First-principles data

r2SCAN gives BaPt4Sn4 (space group P42/n) a volume per atom of 24.3 Å3/atom.

r2SCAN gives rhombohedral RhNi2Sc4 (space group No. 166) a reflectance dip wavelength of 400 nm and a dip reflectivity R_dip of 38 %.

r2SCAN predicts that trigonal Np2NaCs3O9 (space group No. 164) has a volume per atom of 17.6 Å3/atom.

HSE06 predicts that trigonal SmCaCsCl6 (space group No. 163) (remark: 4f levels left out) has a calculated electronic band gap of 6.79 eV.

r2SCAN gives rhombohedral SrLi4P2 (space group No. 166) a main component V_zz of the EFG tensor at Sr of -2.29 ×10²¹ V/m², an EFG asymmetry parameter η at the Sr site of 0.00, an absolute value of eQV_zz/h at the strontium nucleus of 16.9 MHz, a highest pure quadrupole resonance frequency of strontium of 2.82 MHz, a main component V_zz of the EFG tensor at P of 1.28 ×10²¹ V/m² and an EFG asymmetry parameter η at the P site of 0.00.

r2SCAN predicts that monoclinic Zr5HfP6 (space group No. 12) has a D(E_F) of 0.44 per eV per atom.

r2SCAN predicts that Sr2SnO4 (space group Pbam) has a volume per atom of 14.8 Å3/atom.

r2SCAN gives hexagonal PdScGe (space group No. 189) a real part of the relative permittivity at 633 nm of 4.7 and an ε″(633 nm) of 17.